Computed values

- Ni$_{2}$Ge (dinickel germanide) in P-62m, #189: DFT (r2SCAN) ΔE$_{f}$ -0.28 eV per atom [measured: Ni2Ge (Pnma): formation enthalpy = -26.3 kcal/mol, or -0.38 eV/atom (298 K)]
- BaRh$_{2}$Sn in Pmmn, #59: DFT (r2SCAN) ΔE$_{f}$ -0.47 eV per atom